Compound, Case, Functional, Remark, Harmonic wavenumber [cm⁻¹]
α-cristobalite SiO2(101) with 4.9 single silanols per nm², "loss peak (mostly the O-H stretch of OH bonded to Si) in the infrared difference spectrum (after less before, reacting groups only, field normal to the surface, 20 cm-1 line width) of the step O-SiMe3* + Si2Cl6 → O-Si(SiCl3)Cl2* + SiMe3Cl (earlier: SiMe3(NMe2) binds at O-H and loses NMe2 as HNMe2; SiCl3 = trichlorosilyl), 1.6 nm² cell", r²SCAN+rVV10, such values missed their lab check in r2SCAN+rVV10; the product may have lower forms, 3784